Computed values

NaAcSe$_2$ [P6$_3$mc] was studied in r²SCAN+rVV10, where its net magnetic moment μ equals 0.00 μB/atom. Within r²SCAN+U, BiNiReO$_6$ [P312] is found to have a net magnetic moment μ of 0.00 μB/atom. Within HSE06+D3, GaI$_3$ (gallium(III) iodide) [P6$_3$/mmc] is found to have a net magnetic moment μ of 0.00 μB/atom. AuPSe [R$\bar{3}$] was studied in r2SCAN meta-GGA, where its net magnetic moment μ equals 0.00 μB/atom. NaMn2CrO6 [P63/mcm] was studied in r²SCAN+rVV10 (remark: the magnetic order is undecided), where its net magnetic moment μ equals 0.00 μB/atom. Within r2SCAN meta-GGA, Cu$_{10}$Te$_4$S$_{13}$ [Cm] is found to have a net magnetic moment μ of 0.00 μB/atom. wolframite-type MnReO4 [P2/c] was studied in r²SCAN+rVV10 (remark: the magnetic order is undecided), where its net magnetic moment μ equals 0.67 μB/atom. Within HSE06 hybrid DFT, Y2MnCrO7 [Imma] is found to have a net magnetic moment μ of 0.45 μB/atom.